r²SCAN gives Sc2WRuC3 in Cm a stiffness coefficient c44 of 115 GPa, a stiffness coefficient c55 of 91.1 GPa, a stiffness coefficient c66 of 119 GPa, a stiffness coefficient c15 of 35.1 GPa, a stiffness coefficient c25 of 9.5 GPa and a stiffness coefficient c35 of 66.9 GPa.
r2SCAN+rVV10 gives C3H9Br2N in P21/c a stiffness coefficient c46 of 0.5 GPa.
r²SCAN predicts that Na2SeO4 in Fddd has a stiffness coefficient c44 of 12.5 GPa, a stiffness coefficient c55 of 23.3 GPa and a stiffness coefficient c66 of 21.7 GPa.
r²SCAN predicts that Sr2MgPt4Ge3 in P-4m2 has a stiffness coefficient c11 of 135 GPa, a stiffness coefficient c12 of 69.1 GPa, a stiffness coefficient c13 of 96.4 GPa, a stiffness coefficient c33 of 141 GPa, a stiffness coefficient c44 of 39.3 GPa and a stiffness coefficient c66 of 7.0 GPa.
r²SCAN predicts that V4GaAl3 in C2/m has a stiffness coefficient c46 of 15.0 GPa.
r2SCAN+rVV10 gives C4H6AgN3O5 in Pnma a stiffness coefficient c44 of 2.3 GPa, a stiffness coefficient c55 of 8.4 GPa and a stiffness coefficient c66 of 4.1 GPa.
r²SCAN predicts that La3O3Se in R-3 has a stiffness coefficient c15 of -4.3 GPa.
r²SCAN gives MgPd3Ga2 in P-3m1 a stiffness coefficient c11 of 211 GPa, a stiffness coefficient c12 of 118 GPa, a stiffness coefficient c13 of 92.3 GPa, a stiffness coefficient c33 of 222 GPa, a stiffness coefficient c44 of 30.1 GPa and a stiffness coefficient c14 of 22.0 GPa.
r²SCAN predicts that La2RhGa3 in Cm has a stiffness coefficient c11 of 84.8 GPa, a stiffness coefficient c12 of 61.1 GPa, a stiffness coefficient c13 of 47.7 GPa, a stiffness coefficient c22 of 130 GPa, a stiffness coefficient c23 of 61.9 GPa and a stiffness coefficient c33 of 112 GPa.
r²SCAN gives La2CuS4 in P21/c a stiffness coefficient c46 of -1.6 GPa.
r²SCAN gives Cu6NbVSe8 in P-42m a stiffness coefficient c11 of 81.1 GPa, a stiffness coefficient c12 of 18.0 GPa, a stiffness coefficient c13 of 17.9 GPa, a stiffness coefficient c33 of 80.9 GPa, a stiffness coefficient c44 of 20.3 GPa and a stiffness coefficient c66 of 20.5 GPa.
r²SCAN gives strontium orthoplumbate (Sr2PbO4) in Pbam a stiffness coefficient c11 of 196 GPa, a stiffness coefficient c12 of 76.2 GPa, a stiffness coefficient c13 of 55.1 GPa, a stiffness coefficient c22 of 142 GPa, a stiffness coefficient c23 of 78.1 GPa and a stiffness coefficient c33 of 183 GPa.